r2SCAN run on orthorhombic SrUPt2 [Pmmn] finished: ρ = 12.00 g/cm3, energy relative to the most stable decomposition products = 0 meV atom⁻¹, cohesive energy of the solid = 5.53 eV/atom, total DOS at the Fermi energy = 0.82 per eV per atom
r2SCAN run on orthorhombic CaCu2O4 [Fmmm] finished: ρ = 4.37 g/cm3, energy relative to the most stable decomposition products = 84 meV atom⁻¹, cohesive energy of the solid = 4.45 eV/atom
r2SCAN run on orthorhombic Ca5YGe3 [Imm2] finished: ρ = 3.13 g/cm3, cohesive energy of the solid = 3.61 eV/atom, total DOS at the Fermi energy = 0.479 per eV per atom
r2SCAN run on triclinic Ca6Lu4CoNi15GaSi3 [P-1] finished: ρ = 7.43 g/cm3, energy relative to the most stable decomposition products = 81 meV atom⁻¹, cohesive energy of the solid = 4.42 eV/atom, total DOS at the Fermi energy = 0.56 per eV per atom
r2SCAN+rVV10 run on tetragonal Cs2Mg25H52 [I-42m] finished: ρ = 1.78 g/cm3, energy relative to the most stable decomposition products = 22 meV atom⁻¹, cohesive energy of the solid = 2.40 eV/atom
r2SCAN run on cubic HoNi4Au [F-43m] finished: ρ = 12.10 g/cm3, energy relative to the most stable decomposition products = 16 meV atom⁻¹, total DOS at the Fermi energy = 0.83 per eV per atom
r2SCAN run on cubic TiTc2Si [Fm-3m] finished: ρ = 8.22 g/cm3, energy relative to the most stable decomposition products = 110 meV atom⁻¹, cohesive energy of the solid = 6.06 eV/atom, total DOS at the Fermi energy = 0.95 per eV per atom
r2SCAN run on monoclinic Li6Ca3MgP2N8 [Pm] finished: ρ = 2.83 g/cm3, energy relative to the most stable decomposition products = 37 meV atom⁻¹, cohesive energy of the solid = 4.12 eV/atom
r2SCAN+rVV10 run on monoclinic Na2PtTe3 [C2/m] finished: ρ = 6.33 g/cm3, energy relative to the most stable decomposition products = 104 meV atom⁻¹, cohesive energy of the solid = 3.29 eV/atom
r2SCAN run on rhombohedral Nd3Y3Mg23 [R3m] finished: ρ = 2.85 g/cm3, energy relative to the most stable decomposition products = 20 meV atom⁻¹, total DOS at the Fermi energy = 0.62 per eV per atom
r2SCAN run on monoclinic Ag2Ge13O24 [P2_1/c] finished: ρ = 6.30 g/cm3, energy relative to the most stable decomposition products = 37 meV atom⁻¹, cohesive energy of the solid = 4.83 eV/atom, total DOS at the Fermi energy = 0.01 per eV per atom
r2SCAN+U run on Mg4Fe7Cr(SO4)8F8 [P-1] finished: ρ = 3.33 g/cm3, energy relative to the most stable decomposition products = 66 meV atom⁻¹